Simulation summary

When Mn2CrAl (Fm-3m) is calculated with DFT-r2SCAN, the electronic DOS at the Fermi energy is 0.70 per eV per atom.
We ran DFT-r2SCAN on tetragonal Al4AuSr2Si3 (P-4m2) and found that its L* value is 79, its color coordinate a* is 2, its b* is -1 and its CIELAB chroma is 2.
We ran DFT-r2SCAN on monoclinic AlZnNi3Ca (P2/m) and found that its number of electrons in occupied 3d states per Ni atom is 9.0, its occupied Ni 3d band center relative to the Fermi level is -1.79 eV, its number of electrons in occupied 3d states per Zn atom is 10, its occupied Zn 3d band center relative to the Fermi level is -7.50 eV, its number of electrons in occupied 3p states per Al atom is 2.8 and its occupied Al 3p band center relative to the Fermi level is -3.48 eV.
When rhombohedral IrMgSr2 (R3m) is calculated with r²SCAN+rVV10, the optical dielectric constant (real part, 633 nm) is -4.4 and the imaginary part of the dielectric constant at a wavelength of 633 nm is 13.
We ran r²SCAN+rVV10 on monoclinic Cr3Tl2Te6 (C2/m) and found that its net magnetization is 0.77 μB/atom.
When Ti2MnRh (Fm-3m) is calculated with DFT-r2SCAN, the interband part of Im ε(ω) at a photon energy of 3 eV is 22 and the interband part of Im ε(ω) at a photon energy of 5 eV is 12.
We ran r²SCAN+rVV10 on triclinic C10H13AgO2S2 (P-1) and found that its volume is 10.5 Å³ per atom.
When tetragonal Au4Ag4Pd (I4/mmm) is calculated with DFT-r2SCAN, the mean imaginary part of the interband dielectric function from 800 to 2500 nm is 36.